| Compound | Case | Method | Remark | lg(k/s⁻¹) for the reaction starting from the adsorbed state, 250 °C |
|---|---|---|---|---|
| methylated a-SiO2 slab modeling SiOCH, bearing 2.8 Si-CH3 groups and 1.4 OH groups per nm² | reaction O-H* + SiH3(NSi2H6) → O-SiH2(NSi2H6)* + H2, supercell area 1.45 nm², p_gas = 10 Pa | transition-state theory on ωB97M-V//r²SCAN+rVV10 | r2SCAN+rVV10 missed its lab check on sticking probabilities; one patch of a glass that a learned potential made; the slab may have a lower form; with estimated vibrations | -2.2 |